Calculated properties

InBN2 in R3m | GW (G0W0 from PBE) | theoretical E_g (direct) 1.515 eV
monoclinic ScCN in C2/m, #12 | HSEsol | theoretical E_g (direct) 2.284 eV